| Crystal | Symmetry | Case | Functional | Remark | E_surf [J/m²] |
|---|---|---|---|---|---|
| PdAu3Al (110) | C2/m | d_slab = 11.4 Å | r2SCAN+D3(BJ)-ATM | doubtful: it includes the strain energy of another functional's geometry | 1.44 |
| Sn2SbSe4 (100) | Fdd2 | d_slab = 3.5 Å | rMS-RPBEl | doubtful: it includes the strain energy of another functional's geometry | 0.13 |
| La2Pd6Sn | P-3m1 | (10-11) surface, 7.7 Å film | mBEEF | doubtful: it includes the strain energy of another functional's geometry | 0.99 |
| ZrTi3N4 (100) | I4/mmm | d_slab = 10.8 Å | r2SCAN+rVV10 | - | 1.71 |
| Ti2NbMo3 (010) | Amm2 | d_slab = 4.4 Å | r2SCAN meta-GGA | - | 2.48 |
| LaRuFeP2 (100) | I-4m2 | d_slab = 9.8 Å | HSE06 hybrid DFT | doubtful: it includes the strain energy of another functional's geometry | 1.82 |
| rubidium hydrosulfide (11-20) | R3m | d_slab = 7.7 Å | r2SCAN+D3(BJ) | - | 0.28 |
| AuO (110) | P21/c | d_slab = 7.8 Å | WC | doubtful: it includes the strain energy of another functional's geometry | 1.26 |